The band of the Si-O stretch of OH bonded to Si (mixed with the motion of the slab's own bonds; 2 modes per cell) at the reacting site after the step O-MoCl4* + H2O → O-MoCl3(OH)* + HCl (earlier: MoCl5 binds at O-H and loses Cl as HCl) on low-cristobalite SiO2(101) (single-silanol coverage: 4.9 nm⁻²) (1.6 nm² cell) was studied in rev-vdW-DF2 (remark: such values missed their lab check in r2SCAN+rVV10; the product may have lower forms), where its intensity-weighted mean harmonic frequency equals 887 1/cm.